We ran HSE06 on Mg2 O4 Pt1 [P4122] and found that its calculated smallest valence-to-conduction band separation at the same k-point is 3.73 eV.
When Ba1 F7 Nb1 [Pa-3] is calculated with r²SCAN, with faces that a learned potential relaxed and DFT didn't, the formation energy of a 5 nm nanoparticle from MLIP-relaxed slabs (no DFT relaxation) is -3.715 eV per atom.
We ran r2SCAN on orthorhombic BaCu2S2 and found that its calculated density is 5.67 g cm⁻³, its ΔE vs. competing phases is 3 meV atom⁻¹ and its atomization energy per atom is 4.27 eV per atom.
When the (001) Ba2 Ge1 Pd1 surface [P21/m] is calculated with r2SCAN, the work function φ is 1.69 eV.
We ran r2SCAN on Be4 K1 P3 [P4/mmm] and found that its net magnetic moment μ is 0.00 μB/atom.
We ran r2SCAN on B12 Ca2 Mg1 O21 [Pm] and found that its formation energy from the elements is -2.73 eV per atom.
When Sb2 Tl1 Zn2 [I4cm] is calculated with r²SCAN+rVV10, the cell volume per atom is 25.8 Å³/atom.
We ran HSE06 on F12 Li1 Mg2 Na3 Zn2 [I41/acd] and found that its calculated E_g is 7.26 eV.
When interstitial He in As2 O6 Sr1 [P-31m] is calculated with r2SCAN, the E_bind (single He interstitial) is -0.55 eV, the ΔV_rel(He_i) is 3.3 Å^3 and the net cell magnetic moment change ΔM for one added He atom is 0.00 Bohr magnetons.
When Al1 Co1 Fe6 [P4/mmm] is calculated with r2SCAN, the net magnetic moment μ is 2.18 μB/atom.
We ran r2SCAN on C7 Pb1 Sn1 Ta6 Zr3 [P3m1] and found that its cell volume per atom is 14.1 Å³/atom.
When Ca1 Mn5 O18 Y6 [P21] is calculated with r²SCAN+U, the tensile modulus is 182 GPa.
When Ge4 Nb5 [P63/mcm] (elements: metals) is calculated with r2SCAN, the lowest antisite pair formation energy is 2.71 eV.
When the (0001) N7 Ti6 surface [P-3m1] is calculated with r2SCAN (remark: on (0001), O next to Ti, H to N), the r2SCAN energy of H2O fragments coadsorbed on neighboring sites is -1.17 eV.
We ran r2SCAN on In4 K4 O24 Ta5 W3 [R3m] (remark: the magnetic order is undecided) and found that its net magnetic moment μ is 0.05 μB/atom.
When N2 O4 Si7 [P21] is calculated with HSE06, the calculated smallest valence-to-conduction band separation at the same k-point is 3.19 eV.
We ran the study of doping limits (r²SCAN+rVV10, against HSE06's band edges) on tin(IV) selenide [R-3m] and found that its n-type doping limit below the CBM is -1.26 eV and its Fermi-level limit for hole doping, measured upward from the top of the valence band is 0.49 eV.
When the (411) O7 Pa2 Pb2 surface [Fd-3m] is calculated with r²SCAN+rVV10, the surface formation energy is 1.03 J/m^2.
We ran r2SCAN on Al2 Li1 Ru1 [P4/mmm] and found that its incompressibility is 105 GPa.
When Cu2 In1 La2 [P4/mbm] is calculated with r2SCAN, the incompressibility is 61 GPa.
When Cd4 O5 Zn1 [R3m] is calculated with r2SCAN, the incompressibility is 111 GPa.
We ran r2SCAN on Cu7 Ge2 Ni3 [P-3m1] and found that its cell volume per atom is 11.7 Å³/atom.
We ran r²SCAN+rVV10 on a neutral vacancy on the Se sublattice in Ca2 Se1 Te1 [P63/mmc] (under selenium-rich conditions) and found that its defect formation energy is 5.26 eV.
When Co2 Pd1 Pt1 [P4/mmm] is calculated with r2SCAN, the net magnetic moment μ is 1.25 μB/atom.